First-principles data

amorphous oxide of In and Zn in the atomic ratio 1:1, O atom (bonded to 2 In and 2 Zn at 1.94 to 2.27 Å), defect-free quenched configuration #5 | r2SCAN with semicore states (remark: such values missed their lab check; a learned potential made the glass; the sign means little, as η is near 1) | ¹⁷O QCC (C_Q): -0.86 MHz
amorphous InGaZnO_x (In/Ga/Zn molar ratio 1/2/1), O atom (bonded to 1 In, 1 Ga and 1 Zn; 3.33 Å from the defect) at an O vacancy (charge 0; the missing O was bonded to 1 In and 2 Ga; nearest metals Ga at 1.5 Å, Ga at 1.8 Å, In at 2.9 Å, In at 2.9 Å and Zn at 3.2 Å) | r2SCAN meta-GGA (remark: such values missed their lab check; a learned potential made the glass) | ¹⁷O QCC (C_Q): 5.13 MHz | EFG asymmetry parameter η: 0.63
amorphous In-Ga-Zn oxide (In:Ga:Zn = 2:1:1), O atom (bonded to 1 In, 1 Ga and 1 Zn; 3.99 Å from the defect) at an O vacancy with one H 2.3 Å away (charge -1; as H on metal; the missing O was bonded to 1 In and 2 Ga; the metals nearest to the vacant site are Ga at 1.7 Å, In at 1.7 Å, Ga at 2.2 Å, Zn at 3.2 Å and In at 3.2 Å) | HSE06 on r2SCAN geometries (remark: such values missed their lab check; a learned potential made the glass; it may ionize in a larger cell; metals trap two of the electrons, and in HSE06 such forms are almost never as stable as charge +1) | ¹⁷O QCC (C_Q): 5.27 MHz
amorphous Ga2O3, O atom (bonded to 3 Ga; 2.98 Å from the defect) at interstitial H (charge -1; as H on metal; nearest metals Ga at 1.6 Å, Ga at 2.5 Å, Ga at 3.0 Å, Ga at 3.2 Å and Ga at 3.3 Å) | HSE06 on r2SCAN geometries (remark: such values missed their lab check; a learned potential made the glass; usually not the lowest form at this charge; includes a lasting rearrangement of the glass) | ¹⁷O QCC (C_Q): 5.65 MHz
amorphous InGaZnO_x (In/Ga/Zn molar ratio 1/4/1), O atom (bonded to 3 Ga; 2.81 Å from the defect) at an O vacancy (charge +2; the missing O was bonded to 2 Ga and 1 Zn; nearest metals Ga at 1.9 Å, Zn at 2.1 Å, Ga at 2.6 Å, Ga at 3.4 Å and Ga at 3.4 Å) | LAK on r2SCAN geometries (remark: such values missed their lab check; a learned potential made the glass; includes a lasting rearrangement of the glass) | ¹⁷O QCC (C_Q): 5.55 MHz
amorphous In-Ga-Zn oxide (In:Ga:Zn = 2:1:2), O atom (bonded to 1 In, 1 Ga and 1 Zn; 2.67 Å from the defect) at interstitial H (charge -1; as H on metal; nearest metals In at 1.8 Å, In at 2.2 Å, Ga at 2.7 Å, Zn at 2.8 Å and Ga at 2.9 Å) | LAK on r2SCAN geometries (remark: such values missed their lab check; a learned potential made the glass; usually not the lowest form at this charge) | ¹⁷O QCC (C_Q): 3.90 MHz
amorphous oxide of Ga and Zn in the atomic ratio 1:2, O atom (of a hydroxyl; neighbours Ga at 2.04 Å (which has 5 O), Zn at 2.08 Å (4 O); H at 0.979 Å; 0.98 Å from the defect) at interstitial H (charge +1; as a hydroxyl; nearest metals Ga at 2.4 Å, Zn at 2.5 Å, Zn at 2.6 Å, Zn at 2.8 Å and Ga at 2.9 Å) | LAK on r2SCAN geometries (remark: such values missed their lab check; a learned potential made the glass; includes a lasting rearrangement of the glass) | ¹⁷O QCC (C_Q): -6.38 MHz | EFG asymmetry parameter η: 0.74
amorphous oxide of In and Zn in the atomic ratio 2:1, O atom (bonded to 1 In and 3 Zn; 2.98 Å from the defect) at an O vacancy holding one H (charge -1; as H on metal; the missing O was bonded to 2 In and 1 Zn; nearest metals In at 1.4 Å, In at 2.0 Å, Zn at 3.1 Å, Zn at 3.2 Å and In at 3.7 Å) | LAK on r2SCAN geometries (remark: such values missed their lab check; a learned potential made the glass; metals trap two of the electrons, and in HSE06 such forms are almost never as stable as charge +1; includes a lasting rearrangement of the glass) | ¹⁷O QCC (C_Q): -3.00 MHz
amorphous phase of InGaZnO4 (3 K/ps quench), O atom (bonded to 2 In and 1 Ga; 3.96 Å from the defect) at an O vacancy with one H 2.2 Å away (charge -1; as H on metal; the missing O was bonded to 2 Ga and 1 Zn; the metals nearest to the vacant site are Ga at 1.6 Å, Ga at 1.6 Å, Zn at 2.1 Å, Ga at 3.2 Å and Zn at 3.4 Å) | HSE06 on r2SCAN geometries (remark: such values missed their lab check; a learned potential made the glass; metals trap two of the electrons, and in HSE06 such forms are almost never as stable as charge +1) | ¹⁷O QCC (C_Q): 5.97 MHz
amorphous In-Ga-Zn oxide (In:Ga:Zn = 1:1:4), O atom (bonded to 4 Zn; 3.89 Å from the defect) at an O vacancy (charge +2; the missing O was bonded to 1 Ga and 2 Zn; nearest metals Zn at 2.1 Å, Zn at 2.3 Å, Ga at 2.9 Å, Zn at 3.1 Å and Zn at 3.2 Å) | r2SCAN meta-GGA (remark: such values missed their lab check; a learned potential made the glass; the sign means little, as η is near 1) | ¹⁷O QCC (C_Q): 2.35 MHz | EFG asymmetry parameter η: 0.93
amorphous oxide of In and Ga in the atomic ratio 1:2, O atom (bonded to 2 In and 2 Ga; to 1 In and 2 Ga without the defect; 2.49 Å from the defect) at an O vacancy holding one H (charge -1; as H on metal; the missing O was bonded to 2 In and 1 Ga; nearest metals In at 1.9 Å, In at 1.9 Å, Ga at 1.9 Å, In at 3.3 Å and Ga at 3.5 Å) | r2SCAN meta-GGA (remark: such values missed their lab check; a learned potential made the glass; metals trap two of the electrons, and in HSE06 such forms are almost never as stable as charge +1) | ¹⁷O QCC (C_Q): 1.63 MHz | EFG asymmetry parameter η: 0.69
amorphous In-Zn oxide (In:Zn = 5:1), O atom (bonded to 4 In; 3.98 Å from the defect) at an O vacancy holding one H (charge +1; as H on metal; the missing O was bonded to 3 In; nearest metals In at 2.0 Å, In at 2.0 Å, In at 2.2 Å, Zn at 3.3 Å and In at 3.6 Å) | LAK on r2SCAN geometries (remark: such values missed their lab check; a learned potential made the glass) | ¹⁷O QCC (C_Q): -2.89 MHz
amorphous InGaZnO_x (In/Ga/Zn molar ratio 1/3/6), O atom (bonded to 1 In and 2 Zn at 1.89 to 2.02 Å), defect-free quenched configuration #7 | LAK on r2SCAN geometries (remark: such values missed their lab check; a learned potential made the glass) | ¹⁷O QCC (C_Q): 4.04 MHz
amorphous InGaZnO_x (In/Ga/Zn molar ratio 2/1/3), O atom (neighbours Zn at 1.98 Å (which has 4 O), Zn at 1.98 Å (4 O), Zn at 2.09 Å (4 O), In at 2.10 Å (5 O); 2.54 Å from the defect) at an O vacancy (charge +2; the missing O was bonded to 1 In, 1 Ga and 2 Zn; nearest metals Zn at 2.1 Å, Zn at 2.3 Å, In at 2.4 Å, Ga at 2.4 Å and Zn at 3.3 Å) | HSE06 on r2SCAN geometries (remark: such values missed their lab check; a learned potential made the glass) | ¹⁷O QCC (C_Q): 4.22 MHz | EFG asymmetry parameter η: 0.48
amorphous InGaZnO_x (In/Ga/Zn molar ratio 2/3/1), O atom (bonded to 1 In and 2 Ga; to 2 In and 2 Ga without the defect; 2.56 Å from the defect) at interstitial H (charge -1; as a hydroxyl; nearest metals Zn at 2.4 Å, In at 2.5 Å, In at 2.5 Å, Ga at 2.7 Å and Ga at 2.7 Å) | r2SCAN meta-GGA (remark: such values missed their lab check; a learned potential made the glass; metals trap two of the electrons, and in HSE06 such forms are almost never as stable as charge +1) | ¹⁷O QCC (C_Q): 3.39 MHz | EFG asymmetry parameter η: 0.57
amorphous oxide of Ga and Zn in the atomic ratio 2:1, O atom (bonded to 2 Ga and 2 Zn; 2.71 Å from the defect) at interstitial H (charge -1; as H on metal; nearest metals Ga at 1.6 Å, Zn at 2.5 Å, Zn at 3.0 Å, Zn at 3.1 Å and Zn at 3.2 Å) | HSE06 on r2SCAN geometries (remark: such values missed their lab check; a learned potential made the glass; usually not the lowest form at this charge) | ¹⁷O QCC (C_Q): 2.78 MHz
amorphous InGaZnO_x (In/Ga/Zn molar ratio 1/1/2), O atom (bonded to 1 Ga and 3 Zn at 1.88 to 2.13 Å), defect-free quenched configuration #8 | r2SCAN with semicore states (remark: such values missed their lab check; a learned potential made the glass) | ¹⁷O QCC (C_Q): -2.07 MHz
amorphous InGaZnO_x (In/Ga/Zn molar ratio 4/1/1), O atom (bonded to 1 In, 2 Ga and 1 Zn at 1.87 to 2.24 Å), defect-free quenched configuration #5 | LAK on r2SCAN geometries (remark: such values missed their lab check; a learned potential made the glass) | ¹⁷O QCC (C_Q): 2.81 MHz
amorphous InGaZnO_x (In/Ga/Zn molar ratio 5/1/3), O atom (bonded to 1 In, 1 Ga and 2 Zn; 3.21 Å from the defect) at an O vacancy holding one H (charge +1; as H on metal; the missing O was bonded to 2 In and 2 Zn; nearest metals Zn at 1.9 Å, Zn at 2.0 Å, In at 2.2 Å, In at 2.4 Å and Ga at 3.3 Å) | r2SCAN meta-GGA (remark: such values missed their lab check; a learned potential made the glass) | ¹⁷O QCC (C_Q): -1.88 MHz | EFG asymmetry parameter η: 0.62
amorphous In-Ga oxide (In:Ga = 1:1), O atom (bonded to 1 In and 2 Ga; 3.38 Å from the defect) at an O vacancy with one H 2.1 Å away (charge -1; as H on metal; the missing O was bonded to 3 Ga; the metals nearest to the vacant site are Ga at 1.7 Å, In at 1.7 Å, Ga at 2.7 Å, Ga at 3.3 Å and Ga at 3.4 Å) | LAK on r2SCAN geometries (remark: such values missed their lab check; a learned potential made the glass; metals trap two of the electrons, and in HSE06 such forms are almost never as stable as charge +1; includes a lasting rearrangement of the glass) | ¹⁷O QCC (C_Q): 5.31 MHz
amorphous oxide of In and Zn in the atomic ratio 1:3, O atom (bonded to 4 Zn at 1.94 to 2.13 Å), defect-free quenched configuration #5 | r2SCAN with semicore states (remark: such values missed their lab check; a learned potential made the glass) | ¹⁷O QCC (C_Q): 1.07 MHz
amorphous oxide of Ga and Zn in the atomic ratio 5:1, O atom (bonded to 3 Ga at 1.84 to 1.99 Å), defect-free quenched configuration #4 | r2SCAN with semicore states (remark: such values missed their lab check; a learned potential made the glass) | ¹⁷O QCC (C_Q): 5.40 MHz
amorphous oxide of In and Zn in the atomic ratio 1:5, O atom (bonded to 1 In and 3 Zn at 1.94 to 2.23 Å), defect-free quenched configuration #3 | LAK on r2SCAN geometries (remark: such values missed their lab check; a learned potential made the glass) | ¹⁷O QCC (C_Q): -2.33 MHz
amorphous InGaZnO_x (In/Ga/Zn molar ratio 3/1/1), O atom (bonded to 1 In and 2 Zn at 1.96 to 2.01 Å), defect-free quenched configuration #7 | r2SCAN with semicore states (remark: such values missed their lab check; a learned potential made the glass) | ¹⁷O QCC (C_Q): 5.49 MHz